Calculated properties

Within HSE06, SrPbO2 [No. 15] is found to have a theoretical smallest direct gap of 2.24 eV and a theoretical SOC-corrected band gap of 2.17 eV.
La2ZnO4 [No. 138] was studied in HSE06, where its theoretical smallest direct gap equals 3.10 eV and its theoretical SOC-corrected band gap equals 3.10 eV.
Within HSE06, La7Ga16ZrO36 [No. 1] is found to have a theoretical smallest direct gap of 1.84 eV.
Within HSE06, AlGeTe3 [No. 162] is found to have a theoretical smallest direct gap of 1.79 eV and a theoretical SOC-corrected band gap of 1.47 eV.
Within HSE06, BaCu6Ge2S8 [No. 57] is found to have a theoretical smallest direct gap of 2.20 eV, a theoretical SOC-corrected band gap of 2.19 eV, a crystal density of 4.67 g/cm^3 and a ΔE vs. competing phases of -1 meV per atom.
Within PBE0, SrCrHf7O16 [P1] is found to have a theoretical smallest direct gap of 5.15 eV, a crystal density of 8.75 g/cm^3 and a ΔE vs. competing phases of 55 meV per atom.
Ni2V4O9 [No. 9] was studied in HSE06, where its theoretical smallest direct gap equals 1.99 eV, its crystal density equals 5.23 g/cm^3 and its ΔE vs. competing phases equals 26 meV per atom.
Within HSE06, Sr4LaO(BO3)3 [No. 8] is found to have a theoretical smallest direct gap of 5.78 eV.
scheelite-type sodium dysprosium tungstate [No. 82] was studied in HSE06 (remark: 4f levels left out), where its theoretical smallest direct gap equals 5.42 eV and its theoretical SOC-corrected band gap equals 5.32 eV.
Within HSE06, Sn(PO4)(OH) [No. 2] is found to have a theoretical smallest direct gap of 5.28 eV, a crystal density of 4.11 g/cm^3 and a ΔE vs. competing phases of 6 meV per atom.
BaGe7P12 [R-3] was studied in HSE06, where its theoretical smallest direct gap equals 1.08 eV.
Ca2Sn3O8 [No. 12] was studied in HSE06, where its theoretical smallest direct gap equals 4.65 eV, its crystal density equals 5.21 g/cm^3 and its ΔE vs. competing phases equals -3 meV per atom.